First-principles data

Formula; Space group; Case; Functional; Result
Sc(SO4)Br; C2/c; -; r²SCAN+rVV10; V/N 16 A^3/atom
Bi25O24Cl27; Cm, No. 8; -; r²SCAN+rVV10; ΔHf -1.5 eV atom⁻¹
CsLuSnS4; C2/m, No. 12; -; r²SCAN+rVV10; ΔHf -1.4 eV atom⁻¹
FeCl3; Cm, No. 8; -; r²SCAN+rVV10; theoretical direct band gap 0.78 eV
Tl2CdF4; I4/mmm, No. 139; -; an optimally tuned hybrid (PBE-based); "optimally tuned αSR 61.6 %; Wannier spread Ω of the orbital used for tuning 1.89 Å²"
KAgTe; P6_3/mmc, No. 194; -; PBE; ΔHf -0.7 eV atom⁻¹
KPdCrF6; P-31c, No. 163; -; r²SCAN+U; "density 3.55 g/cc; ΔE vs. competing phases 20 meV per atom"
HgSc2Se4; P2/m, No. 10; -; HSE06; theoretical Eg 1.2 eV
Sr2BiFeO6; P2_1/c, No. 14; -; r²SCANh; ΔHf -2.1 eV atom⁻¹
La2IrIn; Fm-3m, No. 225; -; PBE; net magnetic moment μ 0.0 Bohr magnetons per atom
U2Os2C; P4/mmm, No. 123; no spin; r2SCAN; theoretical Eg 0.0 eV
CoCu2Be2; I4/mmm, No. 139; -; anisotropic Eliashberg theory in PBEsol; anisotropic Eliashberg Tc 0.0 K